DFT results

## Mg2CdZnTe4 (space group Pm)
DFT (LDA) results
remark: doubtful: it includes the strain energy of another functional's geometry
energy of formation: -0.59 eV/atom